{"compound": "LaNdO3", "space_group": "#156", "method": "DFT (PBE)", "volume [Å³/atom]": 16.0}
{"compound": "Cd2SSe", "space_group": "#6", "system": "-0.5% uniaxial strain along [100]", "method": "DFT (PBEsol)", "hole mass (harmonic mean over directions) [m_e]": 0.233, "energy relative to the unstrained cell [meV/atom]": 0.133, "uniaxial stress, positive in tension [GPa]": -0.228}
{"compound": "TaO2F", "space_group": "P42/mmc", "system": "at 4.5 GPa", "method": "PET-MAD-S 1.6+D3(BJ) (machine-learned potential)", "volume [Å³/atom]": 14.6}
{"compound": "ZrCd", "space_group": "#129", "method": "DFT (PBE)", "density [g/cm³]": 7.610, "mean distance to the nearest neighbour [Å]": 3.116, "lattice constant a [Å]": 3.116, "lattice constant c [Å]": 9.151, "mean distance from the Zr site to its 12 nearest neighbours [Å]": 3.161, "experiment": "a = 3.124, c = 8.75 Å (B11)"}